{"compound": "PdNi2(0001) slab", "space_group": "P-3m1", "system": "12.4 Å thick film", "method": "r2SCAN+rVV10", "vacuum work function [eV]": 4.9}
{"compound": "Sc2AsSe", "space_group": "P4/mmm", "system": "neutral missing selenium atom, 32-site supercell, all Δμ = 0 relative to the elemental phases", "method": "PBEsol", "defect formation energy [eV]": 3.9}
{"compound": "Ni3Pt5Pd6Al2", "space_group": "C2", "method": "PBEsol", "spin polarisation of the electronic states near the Fermi level [%]": -18.48, "highest spin moment of any atom [μ_B]": 0.556, "mixing enthalpy with respect to I4/mmm Pt4Pd3Al and I4/mmm Ni4Pd3Al [meV atom⁻¹]": -8.805}
{"compound": "SrAg2GeS4(010) slab", "space_group": "Pmn21", "system": "13.0 Å thick film", "method": "PBEsol", "EA [eV]": 4.1}
{"compound": "Ca3Mg4Sc", "space_group": "P4/mmm", "system": "barium atom occupying a calcium lattice site (next to 5 Ca, 8 Mg and 1 Sc), site fraction 1/12", "method": "r2SCAN", "remark": "doubtful: it includes the strain energy of another functional's geometry", "ΔE_sub [eV]": 0.3}
{"compound": "ordered Mg0.5Zn0.5Se(100) slab", "space_group": "Pmn21", "system": "4.1 Å thick film", "method": "HLE17", "ionization potential (IP) [eV]": 7.6}
{"compound": "Tl2HSBr", "system": "(100) film, about 12 Å thick, orientation given in the ordered crystal's axes, with potassium in place of the outermost thallium", "method": "HSEsol", "theoretical bandgap energy [eV]": 2.7}
{"compound": "NbCu2Zn3", "space_group": "P4/mmm", "method": "MACE-MPA-0 (machine-learned potential)", "remark": "doubtful: it relaxed to a cell whose proportions differ from the given one's by over 8%", "bulk modulus [GPa]": 133}
{"compound": "NaCu3ZrSe2S2", "space_group": "Cmm2", "method": "r2SCAN", "remark": "doubtful: the cell is unstable against strain in DFT", "G_VRH [GPa]": 12.11, "Young's modulus E in the Hill approximation [GPa]": 33.30, "VRH Poisson's ratio": 0.375, "longitudinal wave velocity of the polycrystalline aggregate [km s⁻¹]": 3.706, "aggregate shear-wave velocity V_S [km s⁻¹]": 1.656, "Debye temperature from elastic constants [K]": 198.4}
{"compound": "GaAl4As3Sb2", "space_group": "I-4m2", "method": "PBEsol", "aggregate shear-wave velocity V_S [km s⁻¹]": 2.858, "Debye temperature from elastic constants [K]": 322.7}
{"compound": "Zr2Ta2WC5", "space_group": "C2/m", "system": "hafnium atom occupying a zirconium lattice site, site fraction 1/6", "method": "PBEsol", "density of states within about 0.4 eV of the Fermi energy [states/eV per atom]": 0.279}
{"compound": "PtCuZn3", "space_group": "C2/c", "system": "(001) surface, 4.3 Å film", "method": "r2SCAN", "mean nearest-neighbour distance [Å]": 2.594, "separation of the film's two opposite outermost atomic planes [Å]": 2.563, "closest atom–atom distance [Å]": 2.580}
{"compound": "ordered Hf0.5Ti0.5Se2", "space_group": "P2/m", "system": "vanadium atom occupying a titanium lattice site, site fraction 1/4", "method": "r2SCAN+D3(BJ)", "ΔE_sub [eV]": 1.7}
{"compound": "TaIrSi", "space_group": "Pnma", "method": "r2SCAN+SOC", "ΔE_f [eV per atom]": -0.9}
{"compound": "Au3Ag7", "space_group": "P-1", "system": "platinum atom occupying a gold lattice site (next to 10 Ag and 2 Au), site fraction 1/9", "method": "HSE06", "remark": "doubtful", "density of states within about 0.4 eV of the Fermi energy [states/eV per atom]": 0.210}
{"compound": "FePt4Ni3(100) slab", "space_group": "I4/mmm", "system": "9.5 Å thick film", "method": "HSEsol", "total magnetic moment per atom [μB per atom]": 1.1}